{"compound": "Cu3InGa2S3Se3", "space_group": "P31m", "method": "PET-MAD-S 1.6 (machine-learned potential)", "bulk modulus K [GPa]": 67}
{"compound": "ScTaB4", "space_group": "Pmmm", "method": "DFT (PBEsol)", "bulk modulus K [GPa]": 263}
{"compound": "Bi2Sb2Se3S3", "space_group": "Cm", "method": "SevenNet-l3i5+D3(BJ) (machine-learned potential)", "bulk modulus K [GPa]": 32}
{"compound": "Ba2NaAgCu2O4", "space_group": "P-1", "method": "r2SCAN meta-GGA", "bulk modulus K [GPa]": 46}
{"compound": "ordered AlSb0.75As0.25", "space_group": "P-43m", "method": "DFT (PBE)", "bulk modulus K [GPa]": 53}
{"compound": "Mg4Ag3Au", "space_group": "Im-3m", "method": "SevenNet-l3i5 (machine-learned potential)", "bulk modulus K [GPa]": 66}
{"compound": "GeSi2C2Sn", "space_group": "P3m1", "method": "PET-MAD-S 1.6 (machine-learned potential)", "bulk modulus K [GPa]": 124}
{"compound": "SnGe2N4", "space_group": "Cc", "method": "MACE-MPA-0 (machine-learned potential)", "bulk modulus K [GPa]": 160}
{"compound": "TiV7Al4C4", "space_group": "Pm", "method": "PET-MAD-S 1.6 (machine-learned potential)", "bulk modulus K [GPa]": 162}
{"compound": "altaite (lead(II) telluride)", "method": "DFT (PBEsol)", "bulk modulus K [GPa]": 45, "measured": "bulk modulus = 39 GPa (cubic, 298 K)"}
{"compound": "PbSbAsO6", "space_group": "P-31c", "method": "SevenNet-l3i5 (machine-learned potential)", "bulk modulus K [GPa]": 99}
{"compound": "sulphur", "space_group": "P3_221", "method": "revPBE+D3(BJ)", "bulk modulus K [GPa]": 23, "measured": "S (orthorhombic, Fddd): bulk modulus = 7.7 GPa"}
{"compound": "TaMo3", "space_group": "Fm-3m", "method": "EAM (force field)", "bulk modulus K [GPa]": 257}
{"compound": "Ca2PbO4", "space_group": "Pbam", "method": "r2SCAN+rVV10", "bulk modulus K [GPa]": 122}
{"compound": "Ba2NbRuO6", "space_group": "Fm-3m", "method": "MACE-MPA-0 (machine-learned potential)", "bulk modulus K [GPa]": 157}
{"compound": "ZrMoN2", "space_group": "P-6m2", "method": "DFT (PBEsol)", "bulk modulus K [GPa]": 302}
{"compound": "CdI2-type magnesium dichloride", "method": "PET-MAD-S 1.6+D3(BJ) (machine-learned potential)", "bulk modulus K [GPa]": 26}
{"compound": "In2Ga6P6SbAs", "space_group": "P1", "method": "GFN1-xTB (tight binding)", "bulk modulus K [GPa]": 69}
{"compound": "Ta2VC3", "space_group": "Immm", "method": "PET-OMat-S (machine-learned potential)", "bulk modulus K [GPa]": 295}
{"compound": "Zn6Se2STe3", "space_group": "P31m", "method": "PET-MAD-S 1.6 (machine-learned potential)", "bulk modulus K [GPa]": 54}
{"compound": "La2Ni4Si3Ge", "space_group": "Amm2", "method": "PET-OMat-S (machine-learned potential)", "bulk modulus K [GPa]": 113}
{"compound": "elemental iron", "space_group": "Fm-3m", "method": "PW91", "remark": "doubtful", "bulk modulus K [GPa]": 306, "measured": "Fe (Im-3m): bulk modulus = 170 GPa (isothermal)"}
{"compound": "cubic gallium(III) antimonide", "method": "DFT (PBE)", "bulk modulus K [GPa]": 44, "measured": "bulk modulus = 56.9 GPa (zincblende, elastic constants)"}
{"compound": "ordered AlP0.5Sb0.5", "space_group": "Cm", "method": "MACE-MPA-0 (machine-learned potential)", "bulk modulus K [GPa]": 70}